Calculated properties

| Compound | Space group | Functional | Result |
|---|---|---|---|
| SrMg3S4 | P4/mmm, #123 | r2SCAN | E_form -1.74 eV/atom |
| Cs4Li4Te3S | I4mm, #107 | r2SCAN | lowest optical-branch frequency at the BZ center (negative for an imaginary mode) 35.43 cm-1; mean electronic dielectric constant ε∞ 4.168; direction-averaged n(0) 2.042; signed birefringence (nε − nω) -0.079 |